DFT-LDA predicts that tetragonal TaRuCo2 (space group I4/mmm) ((001) in-plane biaxial strain of -0.8%) has a mean density of states in a window of roughly ±0.2 eV centred on E_F of 0.846 states/eV per atom and an average band velocity magnitude at E_F of 2.990 10⁵ m/s.
SevenNet-l3i5 (machine-learned potential) gives orthorhombic BaGa4O7 (space group Pmn2_1) ((001) in-plane biaxial strain of -0.5%) an atomic volume of 15.0 Å^3/atom.
MACE-MPA-0 (machine-learned potential) gives tetragonal Rb2CdGeTe4 (space group I-42m) an atomic volume of 38.4 Å^3/atom.
AM05 predicts that tetragonal YCr2Ge2 (space group I4/mmm) (remark: doubtful: it includes the strain energy of another functional's geometry) has an E_form of -0.33 eV per atom.
TPSS predicts that orthorhombic PtSi2 (space group Pnnm) has a mean density of states in a window of roughly ±0.2 eV centred on E_F of 0.325 states/eV per atom.
PET-OMAD-S (machine-learned potential) gives trigonal NaLiZnTe2 (space group P3m1) an atomic volume of 25.7 Å^3/atom.
r2SCAN meta-GGA predicts that trigonal YScAu2Si2 (space group P3m1) (pressure: 12 GPa) has a mean density of states in a window of roughly ±0.2 eV centred on E_F of 0.362 states/eV per atom.
HISS gives Zr3Ni4Ge2Si2 (space group Immm) (+3% biaxial strain in the (010) plane) a theoretical band-gap energy of 0.00 eV.